When Y5Au2Sb [I4/mcm] is calculated with r2SCAN meta-GGA, the plasma energy ħω_p is 2.08 eV, the root mean square (RMS) electron velocity on the Fermi surface is 2.27 ×10⁵ m/s, the figure of merit ρ$_{0λ}$ is 28.0 ×10⁻¹⁶ Ω m², the lowest free-carrier plasma energy is 1.88 eV, the highest plasma frequency ω$_p$ in any direction is 2.43 eV and the ρλ product along the best axis is 22.0 ×10⁻¹⁶ Ω m².

We ran r2SCAN meta-GGA on Hf6MnP2 [P-62m] and found that its plasma energy ħω_p is 2.30 eV, its root mean square (RMS) electron velocity on the Fermi surface is 2.72 ×10⁵ m/s, its figure of merit ρ$_{0λ}$ is 26.5 ×10⁻¹⁶ Ω m², its lowest free-carrier plasma energy is 1.51 eV, its highest plasma frequency ω$_p$ in any direction is 3.37 eV and its ρλ product along the best axis is 12.5 ×10⁻¹⁶ Ω m².

When Mn3Pt [P63/mmc] is calculated with r2SCAN meta-GGA, the plasma energy ħω_p is 3.63 eV, the root mean square (RMS) electron velocity on the Fermi surface is 3.86 ×10⁵ m/s, the figure of merit ρ$_{0λ}$ is 16.1 ×10⁻¹⁶ Ω m², the lowest free-carrier plasma energy is 3.09 eV, the highest plasma frequency ω$_p$ in any direction is 4.51 eV and the ρλ product along the best axis is 11.3 ×10⁻¹⁶ Ω m².

When Nd$_4$MgRu [F$\bar{4}$3m] is calculated with r2SCAN meta-GGA, the plasma energy ħω_p is 1.16 eV, the root mean square (RMS) electron velocity on the Fermi surface is 1.33 ×10⁵ m/s and the figure of merit ρ$_{0λ}$ is 58.7 ×10⁻¹⁶ Ω m².

When Mg$_4$Sc$_3$S$_8$ [C2/m] is calculated with r2SCAN meta-GGA, the plasma energy ħω_p is 2.42 eV, the root mean square (RMS) electron velocity on the Fermi surface is 4.69 ×10⁵ m/s, the figure of merit ρ$_{0λ}$ is 40.7 ×10⁻¹⁶ Ω m², the lowest free-carrier plasma energy is 1.67 eV, the highest plasma frequency ω$_p$ in any direction is 2.84 eV and the ρλ product along the best axis is 30.4 ×10⁻¹⁶ Ω m².

We ran r2SCAN meta-GGA on La$_3$Pd$_7$Au$_2$ [R$\bar{3}$m] and found that its plasma energy ħω_p is 2.61 eV, its root mean square (RMS) electron velocity on the Fermi surface is 3.07 ×10⁵ m/s, its figure of merit ρ$_{0λ}$ is 24.3 ×10⁻¹⁶ Ω m², its lowest free-carrier plasma energy is 2.10 eV, its highest plasma frequency ω$_p$ in any direction is 3.40 eV and its ρλ product along the best axis is 14.8 ×10⁻¹⁶ Ω m².

When BaHg2Tl2 [P42/mnm] is calculated with r2SCAN meta-GGA, the plasma energy ħω_p is 2.75 eV, the root mean square (RMS) electron velocity on the Fermi surface is 4.54 ×10⁵ m/s, the figure of merit ρ$_{0λ}$ is 32.1 ×10⁻¹⁶ Ω m², the lowest free-carrier plasma energy is 2.36 eV, the highest plasma frequency ω$_p$ in any direction is 3.39 eV and the ρλ product along the best axis is 22.3 ×10⁻¹⁶ Ω m².

When Ca$_2$PdAuP$_2$ [P$\bar{6}$m2] is calculated with r2SCAN meta-GGA, the plasma energy ħω_p is 4.13 eV, the root mean square (RMS) electron velocity on the Fermi surface is 8.89 ×10⁵ m/s, the figure of merit ρ$_{0λ}$ is 25.9 ×10⁻¹⁶ Ω m², the lowest free-carrier plasma energy is 0.20 eV, the highest plasma frequency ω$_p$ in any direction is 5.05 eV and the ρλ product along the best axis is 17.3 ×10⁻¹⁶ Ω m².

We ran r2SCAN meta-GGA on ScZr$_2$Co$_2$ [P4/mbm] and found that its plasma energy ħω_p is 2.26 eV, its root mean square (RMS) electron velocity on the Fermi surface is 1.92 ×10⁵ m/s, its figure of merit ρ$_{0λ}$ is 20.4 ×10⁻¹⁶ Ω m², its lowest free-carrier plasma energy is 1.96 eV, its highest plasma frequency ω$_p$ in any direction is 2.77 eV and its ρλ product along the best axis is 13.8 ×10⁻¹⁶ Ω m².

When CoSn$_3$Te [P2$_1$] is calculated with r²SCAN+rVV10, the plasma energy ħω_p is 2.34 eV, the root mean square (RMS) electron velocity on the Fermi surface is 3.41 ×10⁵ m/s, the figure of merit ρ$_{0λ}$ is 37.6 ×10⁻¹⁶ Ω m², the lowest free-carrier plasma energy is 1.10 eV, the highest plasma frequency ω$_p$ in any direction is 3.42 eV and the ρλ product along the best axis is 20.6 ×10⁻¹⁶ Ω m².

When NbNi$_{12}$Ga$_3$ [P4/mmm] is calculated with r2SCAN meta-GGA, the plasma energy ħω_p is 2.23 eV, the root mean square (RMS) electron velocity on the Fermi surface is 2.09 ×10⁵ m/s, the figure of merit ρ$_{0λ}$ is 25.2 ×10⁻¹⁶ Ω m², the lowest free-carrier plasma energy is 1.61 eV, the highest plasma frequency ω$_p$ in any direction is 2.49 eV and the ρλ product along the best axis is 20.4 ×10⁻¹⁶ Ω m².

We ran r2SCAN meta-GGA on RhPd$_2$Zn$_3$Ga$_3$ [P$\bar{6}$2m] and found that its plasma energy ħω_p is 5.67 eV, its root mean square (RMS) electron velocity on the Fermi surface is 6.13 ×10⁵ m/s, its figure of merit ρ$_{0λ}$ is 11.4 ×10⁻¹⁶ Ω m², its lowest free-carrier plasma energy is 4.84 eV, its highest plasma frequency ω$_p$ in any direction is 6.05 eV and its ρλ product along the best axis is 11.2 ×10⁻¹⁶ Ω m².

We ran r2SCAN meta-GGA on CaAu2Al2 [P4/nmm] and found that its plasma energy ħω_p is 5.28 eV, its root mean square (RMS) electron velocity on the Fermi surface is 7.44 ×10⁵ m/s, its figure of merit ρ$_{0λ}$ is 13.5 ×10⁻¹⁶ Ω m², its lowest free-carrier plasma energy is 3.08 eV, its highest plasma frequency ω$_p$ in any direction is 6.09 eV and its ρλ product along the best axis is 10.2 ×10⁻¹⁶ Ω m².

We ran r2SCAN meta-GGA on LaMg$_7$ [P$\bar{6}$m2] and found that its plasma energy ħω_p is 3.62 eV, its root mean square (RMS) electron velocity on the Fermi surface is 4.36 ×10⁵ m/s, its figure of merit ρ$_{0λ}$ is 18.8 ×10⁻¹⁶ Ω m², its lowest free-carrier plasma energy is 3.29 eV, its highest plasma frequency ω$_p$ in any direction is 3.78 eV and its ρλ product along the best axis is 17.6 ×10⁻¹⁶ Ω m².

We ran r2SCAN meta-GGA on strontium monogermanide (SrGe) [Cmcm] and found that its plasma energy ħω_p is 2.14 eV, its root mean square (RMS) electron velocity on the Fermi surface is 3.73 ×10⁵ m/s, its figure of merit ρ$_{0λ}$ is 43.4 ×10⁻¹⁶ Ω m², its lowest free-carrier plasma energy is 1.43 eV, its highest plasma frequency ω$_p$ in any direction is 2.64 eV and its ρλ product along the best axis is 32.3 ×10⁻¹⁶ Ω m².

When Ba$_3$Ag$_2$In$_9$ [Immm] is calculated with r2SCAN meta-GGA, the plasma energy ħω_p is 2.93 eV, the root mean square (RMS) electron velocity on the Fermi surface is 5.84 ×10⁵ m/s, the figure of merit ρ$_{0λ}$ is 35.2 ×10⁻¹⁶ Ω m², the lowest free-carrier plasma energy is 2.43 eV, the highest plasma frequency ω$_p$ in any direction is 3.24 eV and the ρλ product along the best axis is 29.4 ×10⁻¹⁶ Ω m².

We ran r2SCAN meta-GGA on La$_4$InSi$_3$ [Pmm2] and found that its plasma energy ħω_p is 2.59 eV, its root mean square (RMS) electron velocity on the Fermi surface is 3.62 ×10⁵ m/s, its figure of merit ρ$_{0λ}$ is 28.5 ×10⁻¹⁶ Ω m², its lowest free-carrier plasma energy is 1.43 eV, its highest plasma frequency ω$_p$ in any direction is 3.86 eV and its ρλ product along the best axis is 13.8 ×10⁻¹⁶ Ω m².

When Lu$_2$Ni$_2$In [Cmmm] is calculated with r2SCAN meta-GGA, the plasma energy ħω_p is 4.67 eV, the root mean square (RMS) electron velocity on the Fermi surface is 5.77 ×10⁵ m/s, the figure of merit ρ$_{0λ}$ is 13.7 ×10⁻¹⁶ Ω m², the lowest free-carrier plasma energy is 2.92 eV, the highest plasma frequency ω$_p$ in any direction is 5.45 eV and the ρλ product along the best axis is 9.99 ×10⁻¹⁶ Ω m².

When Ni$_7$ZnSb$_2$As$_2$ [I4/mmm] is calculated with r2SCAN meta-GGA, the plasma energy ħω_p is 3.86 eV, the root mean square (RMS) electron velocity on the Fermi surface is 3.79 ×10⁵ m/s, the figure of merit ρ$_{0λ}$ is 14.9 ×10⁻¹⁶ Ω m², the lowest free-carrier plasma energy is 2.56 eV, the highest plasma frequency ω$_p$ in any direction is 4.37 eV and the ρλ product along the best axis is 11.8 ×10⁻¹⁶ Ω m².

When Ba$_2$Pt [Fm$\bar{3}$m] is calculated with r2SCAN meta-GGA, the plasma energy ħω_p is 3.48 eV, the root mean square (RMS) electron velocity on the Fermi surface is 5.56 ×10⁵ m/s and the figure of merit ρ$_{0λ}$ is 23.0 ×10⁻¹⁶ Ω m².

We ran r2SCAN meta-GGA on Ni$_6$CuSb [P$\bar{6}$m2] and found that its plasma energy ħω_p is 2.34 eV, its root mean square (RMS) electron velocity on the Fermi surface is 1.78 ×10⁵ m/s, its figure of merit ρ$_{0λ}$ is 18.2 ×10⁻¹⁶ Ω m², its lowest free-carrier plasma energy is 2.02 eV, its highest plasma frequency ω$_p$ in any direction is 2.87 eV and its ρλ product along the best axis is 12.0 ×10⁻¹⁶ Ω m².

We ran r2SCAN meta-GGA on Mg$_2$ZrIn$_3$ [Cmmm] and found that its plasma energy ħω_p is 4.01 eV, its root mean square (RMS) electron velocity on the Fermi surface is 6.59 ×10⁵ m/s, its figure of merit ρ$_{0λ}$ is 21.2 ×10⁻¹⁶ Ω m², its lowest free-carrier plasma energy is 3.59 eV, its highest plasma frequency ω$_p$ in any direction is 4.63 eV and its ρλ product along the best axis is 16.7 ×10⁻¹⁶ Ω m².

When Cr$_3$Rh$_3$S$_8$ [P$\bar{1}$] is calculated with r2SCAN meta-GGA, the plasma energy ħω_p is 1.46 eV, the root mean square (RMS) electron velocity on the Fermi surface is 2.12 ×10⁵ m/s, the figure of merit ρ$_{0λ}$ is 52.9 ×10⁻¹⁶ Ω m², the lowest free-carrier plasma energy is 0.98 eV, the highest plasma frequency ω$_p$ in any direction is 1.86 eV and the ρλ product along the best axis is 36.8 ×10⁻¹⁶ Ω m².

When NaSr$_2$TeO$_6$ [P2$_1$/c] is calculated with r2SCAN meta-GGA, the plasma energy ħω_p is 0.40 eV, the root mean square (RMS) electron velocity on the Fermi surface is 0.56 ×10⁵ m/s, the figure of merit ρ$_{0λ}$ is 184 ×10⁻¹⁶ Ω m², the lowest free-carrier plasma energy is 0.32 eV, the highest plasma frequency ω$_p$ in any direction is 0.52 eV and the ρλ product along the best axis is 117 ×10⁻¹⁶ Ω m².

We ran r2SCAN meta-GGA on MoPt$_3$ [P4/mmm] and found that its plasma energy ħω_p is 7.08 eV, its root mean square (RMS) electron velocity on the Fermi surface is 6.23 ×10⁵ m/s, its figure of merit ρ$_{0λ}$ is 6.56 ×10⁻¹⁶ Ω m², its lowest free-carrier plasma energy is 5.23 eV, its highest plasma frequency ω$_p$ in any direction is 7.84 eV and its ρλ product along the best axis is 5.35 ×10⁻¹⁶ Ω m².

We ran r2SCAN meta-GGA on Ti2Ni3CuAl2 [P3m1] and found that its plasma energy ħω_p is 3.04 eV, its root mean square (RMS) electron velocity on the Fermi surface is 3.60 ×10⁵ m/s, its figure of merit ρ$_{0λ}$ is 20.0 ×10⁻¹⁶ Ω m², its lowest free-carrier plasma energy is 1.74 eV, its highest plasma frequency ω$_p$ in any direction is 3.51 eV and its ρλ product along the best axis is 15.2 ×10⁻¹⁶ Ω m².

We ran r2SCAN meta-GGA on VPt$_6$Au [P4/mmm] and found that its plasma energy ħω_p is 4.51 eV, its root mean square (RMS) electron velocity on the Fermi surface is 3.31 ×10⁵ m/s, its figure of merit ρ$_{0λ}$ is 9.07 ×10⁻¹⁶ Ω m², its lowest free-carrier plasma energy is 3.01 eV, its highest plasma frequency ω$_p$ in any direction is 5.09 eV and its ρλ product along the best axis is 7.37 ×10⁻¹⁶ Ω m².

We ran r2SCAN meta-GGA on SrIrIn$_6$ [P4/mmm] and found that its plasma energy ħω_p is 4.93 eV, its root mean square (RMS) electron velocity on the Fermi surface is 8.60 ×10⁵ m/s, its figure of merit ρ$_{0λ}$ is 18.0 ×10⁻¹⁶ Ω m², its lowest free-carrier plasma energy is 4.41 eV, its highest plasma frequency ω$_p$ in any direction is 5.17 eV and its ρλ product along the best axis is 15.9 ×10⁻¹⁶ Ω m².

When LaRh$_2$IrAl$_4$ [R$\bar{3}$m] is calculated with r2SCAN meta-GGA, the plasma energy ħω_p is 4.02 eV, the root mean square (RMS) electron velocity on the Fermi surface is 5.59 ×10⁵ m/s, the figure of merit ρ$_{0λ}$ is 18.6 ×10⁻¹⁶ Ω m², the lowest free-carrier plasma energy is 1.97 eV, the highest plasma frequency ω$_p$ in any direction is 4.73 eV and the ρλ product along the best axis is 13.7 ×10⁻¹⁶ Ω m².

When CaMg4Ge3 [P4/mmm] is calculated with r2SCAN meta-GGA, the plasma energy ħω_p is 2.02 eV, the root mean square (RMS) electron velocity on the Fermi surface is 4.34 ×10⁵ m/s, the figure of merit ρ$_{0λ}$ is 55.7 ×10⁻¹⁶ Ω m², the lowest free-carrier plasma energy is 1.77 eV, the highest plasma frequency ω$_p$ in any direction is 2.13 eV and the ρλ product along the best axis is 49.8 ×10⁻¹⁶ Ω m².

We ran r2SCAN meta-GGA on NbNi$_{14}$Al [P4/mmm] and found that its plasma energy ħω_p is 2.95 eV, its root mean square (RMS) electron velocity on the Fermi surface is 1.91 ×10⁵ m/s, its figure of merit ρ$_{0λ}$ is 15.4 ×10⁻¹⁶ Ω m², its lowest free-carrier plasma energy is 2.46 eV, its highest plasma frequency ω$_p$ in any direction is 3.17 eV and its ρλ product along the best axis is 14.2 ×10⁻¹⁶ Ω m².

We ran r2SCAN meta-GGA on ZrCoGa [P$\bar{6}$2m] and found that its plasma energy ħω_p is 2.22 eV, its root mean square (RMS) electron velocity on the Fermi surface is 2.53 ×10⁵ m/s, its figure of merit ρ$_{0λ}$ is 28.5 ×10⁻¹⁶ Ω m², its lowest free-carrier plasma energy is 1.08 eV, its highest plasma frequency ω$_p$ in any direction is 3.52 eV and its ρλ product along the best axis is 12.5 ×10⁻¹⁶ Ω m².